Crystal, Space group, Theory, Result, experiment
BiCdLi, "F-43m, cubic", LDA, V/N 25 Å³/atom, -
O4Pb3, "P21/c, monoclinic", RS-DDH, theoretical bandgap 3.3 eV, "O4Pb3 (red lead, P42/mbc): band gap = 2.14 eV"